Simulation summary

| Formula | System | Theory | Remark | q for E_VBM ≤ E_F ≤ E_CBM in a-InGaZnO4 [e] |
|---|---|---|---|---|
| interstitial H near the interface of amorphous SiO2 on amorphous InGaZnO4 (model 2) | 0.2 Å into the amorphous InGaZnO4 from interface 1, bonded to 1 O at charge +1, bonded to 1 In + 1 Zn at charge -1 | HSE | one site in one model; shallow levels aren't counted; includes a wider rearrangement of the stack | 1 |
| an O vacancy near the interface of amorphous HfO2 on amorphous InGaZnO4 | 0.1 Å into the amorphous InGaZnO4 from interface 2, at a site bonded to 2 Hf + 1 In + 1 Zn | HSE | one site in one model; shallow levels aren't counted; a nearby site is lower; a lower state of another sort isn't counted; a lower structure may be missing | 2 |